DFT results

With rVV10, we obtain for Sc<sub>2</sub>Sb<sub>2</sub>Se<sub>3</sub>S<sub>3</sub> in No. 6 a hole effective mass m<sub>h</sub>* harmonically averaged over directions of 0.567 m0, an arithmetic mean of the Voigt and Reuss shear moduli of 16.52 GPa, an E<sub>VRH</sub> of 42.87 GPa, a highest Γ-point phonon frequency of the simulation cell of 283.8 1/cm, an E<sub>mix</sub> (ref. ScSbSe<sub>3</sub> and ScSbS<sub>3</sub>, both P21/m) of 10.25 meV atom⁻¹ and a ν<sub>H</sub> of 0.298.
With PET-OMat-S (machine-learned potential), we obtain for Ti<sub>6</sub>CrMn<sub>3</sub>Ir<sub>2</sub> in No. 38 an incompressibility of 179 GPa.